1. elementary step Al(CH3)Cl* + * → Al(CH3)* + Cl* on Rh(111): rev-vdW-DF2 (remark: this method missed its lab check; the saddle is mainly another motion than the bond's breaking) intrinsic activation energy of the surface step, from the adsorbed reactant 0.13 eV
2. polar orthorhombic (Pca21) ZrO2 with Lu on 6.25% of the cation sites and Ta on 6.25% of the cation sites, stress-free, one quasi-random Zr28Lu2Ta2O64 cell, single domain, axis 1 the long one and 3 along the polarization as counted from fluorite: HSE06 (remark: not checked against measurements) piezoelectric strain coefficient d33 -1.6 pm/V, piezoelectric strain coefficient d31 -4.9 pm/V, piezoelectric strain coefficient d32 -2.3 pm/V, piezoelectric strain coefficient d15 -4.1 pm/V, piezoelectric strain coefficient d24 7.5 pm/V, d33,f piezo coefficient of a clamped thin film (c-axis direction) -3.59 pm/V
3. low-cristobalite SiO2(101) (single-silanol coverage: 4.9 nm⁻²), band of the Si-O stretch of OH bonded to Si (mixed with the bend of OH bonded to Si; motion of the slab's own bonds; one mode per cell) at the reacting site before the step Hf-O-H* + SiH3(NiPr2) → Hf-O-SiH3* + HNiPr2 (earlier: HfCl4 binds at O-H and loses Cl as HCl, then H2O replaces the grafted group's Cl with OH, releasing HCl (three times)), A_cell = 1.6 nm²: PBEsol (remark: not checked against measurements) integrated IR absorption intensity per cell, polarised along the surface normal 35 km/mol
4. SiCl4 adsorbed on a bare InP(110) slab, coverage 0.68 per nm², reacted: split into SiCl3 (on P) and Cl (on In), 1 Si-Cl bond opened: RPBE-D3//r²SCAN+rVV10 (remark: the same calculation in r2SCAN+rVV10 missed its lab check; other products may be lower) adsorption energy with surface reaction, referenced to the gas-phase molecule (exothermic negative) -1.34 eV
5. TiN(111) covered by 2/3 ML O + 1/3 ML OH, both on the N sites that continue the bulk lattice, surface Ti atom (bonded to 3 O, and to 2 O of the adsorbate; 0.9 Å above the adsorbate-free surface's top heavy atom) beside reacted H2O2 (split into 2 × OH (on Ti)), areal coverage of 1.08 per square nanometer: PBEsol ΔSCF on r²SCAN+rVV10 geometries (remark: its lab check passed, but had no case like this; an idealized termination; its calibration, in a metal, may not carry over; other products may be lower) BE(Ti 2p3/2) relative to the Fermi edge with single-line experimental calibration 456.06 eV
6. polar orthorhombic (Pca21) Hf0.5Zr0.5O2 with Mg on 3.12% of the cation sites and compensating vacancies on 1.56% of the O sites, zero stress, single Zr16Hf15MgO63 SQS cell, homogeneous polarization switching with polar and spacer layers interchanged: LDA (remark: not checked against measurements) ΔE between final and initial polarization states, E_final − E_initial, with dopants kept on their original sites 20.4 meV per formula unit, half the switched polarization along c 52.9 μC/cm²
7. Pd adatom on a free-standing 1H-MoS2 monolayer with a single top-side S vacancy, biaxially stretched by 2%, deposited from above, final relaxed position, 80 atoms in the periodic sheet: r²SCAN+rVV10 HOMO energy relative to the vacuum level on the atom's side -5.86 eV, lowest unoccupied level relative to vacuum on the atom side -4.68 eV
8. amorphous InGaZnO4 of low density (5.24 g/cm³), O atom (bonded to 1 In, 1 Ga and 1 Zn; 2.66 Å from the defect) at an O vacancy holding one H (charge -1; as H on metal; the missing O was bonded to 2 Ga and 2 Zn; nearest metals Ga at 1.8 Å, Zn at 2.5 Å, Ga at 2.9 Å, In at 3.3 Å and Zn at 3.5 Å): HSE06 on r²SCAN geometries (remark: such values missed their lab check; a learned potential made the glass; it may ionize in a larger cell; metals trap two of the electrons, and in HSE06 such forms are almost never as stable as charge +1; includes a lasting rearrangement of the glass) ¹⁷O QCC (C_Q) 5.46 MHz